First-principles data

Q: What does DFT (r2SCAN) give for CLiS2V2 (space group P-3m1)?
A: The ρ_calc is 4.06 g/cm^3, the formation energy with respect to competing phases is 122 meV atom⁻¹, the E_coh is 5.09 eV per atom and the electronic density of states at the Fermi level N(EF) is 0.25 per eV per atom.

Q: What does DFT (r2SCAN) give for CoGe6Ho2 (space group Cmce)?
A: The ρ_calc is 8.18 g/cm^3, the formation energy with respect to competing phases is -23 meV atom⁻¹ and the electronic density of states at the Fermi level N(EF) is 0.30 per eV per atom.

Task: estimate the DFT (r2SCAN) result for Pb3Pd5 (space group P2/c).
Answer: ρ_calc 12.61 g/cm^3, formation energy with respect to competing phases 21 meV atom⁻¹, E_coh 3.90 eV per atom and electronic density of states at the Fermi level N(EF) 0.50 per eV per atom

Q: What does DFT (r2SCAN) give for ordered Hf1.5Ti0.5O9As2 (space group Cm)?
A: The ρ_calc is 5.52 g/cm^3, the formation energy with respect to competing phases is -1 meV atom⁻¹ and the E_coh is 5.73 eV per atom.

Task: estimate the r2SCAN+rVV10 result for BiZn6IO12 (space group R-3).
Answer: ρ_calc 6.56 g/cm^3, formation energy with respect to competing phases 23 meV atom⁻¹ and E_coh 3.65 eV per atom

Task: estimate the DFT (r2SCAN) result for Al3Mn4 (space group C2/m).
Answer: ρ_calc 4.94 g/cm^3, formation energy with respect to competing phases 112 meV atom⁻¹, E_coh 3.56 eV per atom and electronic density of states at the Fermi level N(EF) 0.75 per eV per atom

Q: What does r2SCAN+U give for O20TiV19 (space group P-1)?
A: The ρ_calc is 5.46 g/cm^3 and the formation energy with respect to competing phases is 39 meV atom⁻¹.

When Re (P63/mmc) is measured, the density is 21.04 g/cm³ (hexagonal, 293 K) and the cohesive energy is 8.1 eV per atom (sublimation energy).
Task: estimate the DFT (r2SCAN) result for hexagonal close-packed Re.
Answer: ρ_calc 21.04 g/cm^3, E_coh 7.54 eV per atom and electronic density of states at the Fermi level N(EF) 0.713 per eV per atom